First-principles data

Within MACE-MPA-0 (machine-learned potential), PbSe2Zn [P4mm] is found to have a formation energy from the elements of -0.4 eV/atom.

LuYAl2O6 [P4/mmm] was studied in SevenNet-0 (machine-learned potential), where its formation energy from the elements equals -3.2 eV/atom.